When LaNaOTe [P4/nmm, No. 129] is calculated with r²SCAN+D3(BJ)-ATM, the electron effective mass m* is 1.84 m0.
When half-Heusler HfCoBi is calculated with GGA-PBEsol, the calculated VBM–CBM gap is 1.00 eV.